Computed values

When −0.25%-strained Si containing 3×10¹⁶ Ga atoms/cm³ is calculated with VASP (PBEsol) (remark: the next with an even envelope), the energy separation to the next level is 10.4 meV. We ran VASP (r2SCAN) on InP:Cd ([Cd] = 1×10¹³ cm⁻³, ε = +0.5%) (remark: the next with an even envelope) and found that its energy separation to the next level is 23.5 meV.